Calculated properties

Compound; Symmetry; Method; Result
CuFeSc2O5; P-6m2; r2SCAN+U; "magnetisation with spins free to turn 0.00 T; net moment per magnetic atom with spins free to turn 0.00 μB"
Ir9Mn3B4; R3m; r2SCAN; "magnetisation with spins free to turn 0.00 T; lead of the lowest order, collinear or not, over parallel spins 119 meV per magnetic atom"
Fe2Ti2O7; Cm; r2SCAN+U; "magnetisation with spins free to turn 0.00 T; net moment per magnetic atom with spins free to turn 0.00 μB"
Fe9(OH)27·5H2O; P1; r2SCAN+U+rVV10; "magnetisation with spins free to turn 0.00 T; lead of the lowest order, collinear or not, over parallel spins 121 meV per magnetic atom"
Ca2Cu3Mn3Tc8O24; Pmmm; r2SCAN+U; "magnetisation with spins free to turn 0.03 T; net moment per magnetic atom with spins free to turn 0.08 μB"
BeCu2O3; I-4m2; r2SCAN+U; "magnetisation with spins free to turn 0.00 T; lead of the lowest order, collinear or not, over parallel spins 21 meV per magnetic atom"
Fe12SrCs2O20; Fm-3; r2SCAN+U; "magnetisation with spins free to turn 0.00 T; net moment per magnetic atom with spins free to turn 0.00 μB"
In5Fe6MnO18; Pnnm; r2SCAN+U+rVV10; "magnetisation with spins free to turn 0.09 T; lead of the lowest order, collinear or not, over parallel spins 198 meV per magnetic atom"
TcMo4O14; R-3m; r2SCAN+U; "magnetisation with spins free to turn 0.00 T; net moment per magnetic atom with spins free to turn 0.00 μB"
Fe2O3; Cmc21; r2SCAN+U; "magnetisation with spins free to turn 0.00 T; net moment per magnetic atom with spins free to turn 0.00 μB"
GaCuMn2; I4/mmm; r2SCAN; "magnetisation with spins free to turn 1.00 T; lead of the lowest order, collinear or not, over parallel spins 72 meV per magnetic atom"
Fe3SbO6; P-3; r2SCAN+U+rVV10; "magnetisation with spins free to turn 0.00 T; net moment per magnetic atom with spins free to turn 0.00 μB"
WFe2O6; R3m; r2SCAN+U; "magnetisation with spins free to turn 0.00 T; net moment per magnetic atom with spins free to turn 0.00 μB"
ThFe12O20; F23; r2SCAN; "magnetisation with spins free to turn 0.00 T; lead of the lowest order, collinear or not, over parallel spins 456 meV per magnetic atom"
WMn3O6; Pa-3; r2SCAN+U; "magnetisation with spins free to turn 0.00 T; lead of the lowest order, collinear or not, over parallel spins 50 meV per magnetic atom"
iron(III) titanate; Pm; r2SCAN+U; "magnetisation with spins free to turn 0.00 T; net moment per magnetic atom with spins free to turn 0.00 μB"
OsTi5BaNaO14; R3m; r2SCAN+U; "magnetisation with spins free to turn 0.00 T; net moment per magnetic atom with spins free to turn 0.00 μB"
AlFeMgTe4; P3m1; r2SCAN; "magnetisation with spins free to turn 0.00 T; lead of the lowest order, collinear or not, over parallel spins 304 meV per magnetic atom"